Calculated properties

(101)-oriented alpha-cristobalite SiO2 with 4.9 Q3 Si-OH surface sites per nm², band of the Si-O stretch of O bonded to Hf and Si (one mode per cell) at the reacting site after the step O-H* + HfCp2Me2 → O-Hf(C5H5)2Me* + CH4, cell area 1.6 nm²
functional: r²SCAN+rVV10
remark: the product may have lower forms
mean internuclear distance r of the bonds taking part in the stretch: 1.598 Å
bond-parallel Cartesian force constant k_∥ between the two bonded atoms: 28.3 eV/Å²
relative contribution of the named vibration to the band: 58 %

β-Si3N4(0001) with 6.0 NH2/nm² and 6.0 NH/nm², band of the symmetric B-H stretch of BH2 bonded to B and N (2 modes per cell) at the reacting site after the step N-H* + B2H6 → N-B2H5* + H2, cell area 1.5 nm²
functional: GGA-PBEsol
remark: the product may have lower forms
mean internuclear distance r of the bonds taking part in the stretch: 1.210 Å